Calculated properties

orthorhombic CoCu5Y6 (Immm), (001) surface plane, 14.4 Å slab by HSE12 => work function Φ 3.2 eV
hexagonal FLaS (P63/mmc), neutral native S interstitial (S_i), pure-element reservoirs, 24-atom supercell by WC => defect formation energy 1.7 eV